Computed values

gaseous Si(NEt2)⁻ (triplet, anion of: (diethylamido)silicon) was studied in ωB97X-D3(BJ) (remark: a ground state's spin is unsure; more diffuse functions might bind the anion more), where its distance between Si and N equals 1.804 angstrom.

Within scalar-relativistic MP2, an isolated neutral Rb–Os atom pair (lowest electronic state found, head-on collision, by centre-of-mass energy) (remark: not checked against measurements) is found to have a minimum interatomic separation R_min in a collision at 300 eV of 0.942 angstrom, a minimum interatomic separation R_min in a collision at 1000 eV of 0.698 angstrom and a minimum interatomic separation R_min in a collision at 3000 eV of 0.513 angstrom.

An O atom (bonded to 2 Si at 1.61 to 1.62 Å with an angle of 157°; 4.7 Å into the amorphous SiO2 from the interface) in a stack of Si(001)–SiO2 interface model 3 was studied in r2SCAN ΔSCF on HSE06 geometries (remark: atoms' shifts narrowly missed their lab check; one small model of the interface), where its O 1s core-electron binding energy shift (ΔCEBE), with the a-SiO2 interior average set to zero equals 0.15 eV.

Within optB88-vdW//r2SCAN+rVV10, the reaction [CO2]H* + RuO4 → [CO2]ORuO2(OH)* at a full inhibitor layer of HCOOH (bound by HCOOH + OH* → CHO2* + H2O; 1.4 per nm²), less one molecule per cell, on methyl-functionalized amorphous SiO2 (model of SiOCH) with 2.8 Si-CH3/nm² and 1.4 OH/nm² (1.45 nm² cell) (remark: not checked against measurements; one patch of a glass that a learned potential made; the slab may have a lower form) is found to have a TS energy relative to separated reactants of 0.25 eV, an activation barrier from the adsorbed state of 0.90 eV and an energy of the adsorbed products relative to the separated reactants of -1.70 eV.

Within r2SCAN-D4/SMD//B3LYP-D4, the aqueous cleavage of the Si-O bond of Si(C3H7)(OH)2-OSiH3 (a cluster model of a low-k film or a silane's monolayer) by water (3 further explicit waters, in pure water, associative path) (remark: this method missed its lab check) is found to have a largest free energy barrier at 25 °C measured from the reactants or any preceding minimum of 99.8 kJ/mol and a common logarithm of the transition-state theory (TST) rate per bond per second in pure water at 25 °C of -4.7.

the gas-phase ligand exchange Cu(dmap)2 + AlH3 → CuH(dmap) + AlH2(dmap) (dmap: 1-dimethylamino-2-propoxide) was studied in r2SCAN-D4//ωB97X-D3(BJ) (remark: not checked against measurements), where its enthalpy of reaction at 298 K equals -92.1 kJ/mol.

Within r2SCAN+rVV10, an isolated slab with 8 metal-atom layers built from bulk ferroelectric Pca21 ZrO2 in the (011) orientation (polar axis c, with 4 H2O taken up on each face per 38 Å² cell) (remark: not checked against measurements) is found to have an effective coordination number CN_eff for cation plane 7, starting from the surface with positive polarization charge of 6.6 and an effective coordination number CN_eff for cation plane 8, starting from the surface with positive polarization charge of 6.5.

Al(C2H5)2Cl* → Al(C2H5)Cl* + C2H5* on Al/Rh-terminated RhAl(110) was studied in rev-vdW-DF2 (remark: this method puts whole depositions too far uphill), where its reaction energy with each species adsorbed separately equals -0.12 eV.

Within r2SCAN+rVV10 with spin–orbit coupling, I on S's site in free-standing monolayer 1T-SnS2 (remark: depends on the cell's size; such values missed their lab check) is found to have a (0/-) defect level above the top of the valence band of 2.11 eV, a (0/-) defect level below the bottom of the conduction band of -0.15 eV and a (0/-1) charge transition level relative to the vacuum level of -5.01 eV.

Within r2SCAN, an O atom (bonded to 1 In and 2 Ga; 3.70 Å from the defect) at an O vacancy holding one H (charge +1; as H on metal; the missing O was bonded to 1 In, 2 Ga and 1 Zn; nearest metals Ga at 1.9 Å, Zn at 2.1 Å, In at 2.3 Å, Ga at 2.5 Å and Ga at 2.9 Å) in non-crystalline InGaZnO4 (remark: such values missed their lab check; a learned potential made the glass) is found to have a ¹⁷O quadrupolar coupling constant C_Q of 5.89 MHz and an EFG asymmetry parameter η of 0.24.

A Si dangling bond (backed by three Si, a centre of the Pb family) near the interface of Si2N2O on Si(001) (0.8 Å into the Si from interface 1, total charge 0, reaction: Si-H + H2O → Si-OH + H2) was studied in RPBE (remark: one path at one site in one model; the bonds that change differ from those named; not checked against measurements), where its ΔE‡ (forward) equals 1.93 eV, its reverse activation energy equals 2.14 eV and its reaction energy, ΔE equals -0.22 eV.

Ge-H oxidation of GeH3-H by CH3COOOH(aq) (3 further explicit waters, etchant at 1 mol/L, one-step oxidation) was studied in PBE0-D3(BJ)/SMD//B3LYP-D4 (remark: this method missed its lab check; B3LYP-D4 and ωB97M-V disagree, so the saddle may be misplaced; ωB97M-V's barriers for Ge and SiGe are far above those from measured etch rates), where its largest free energy barrier at 25 °C measured from the reactants or any preceding minimum equals 105.0 kJ/mol and its common logarithm of the transition-state theory (TST) rate per bond per second in 1 molar etchant at 25 °C equals -5.6.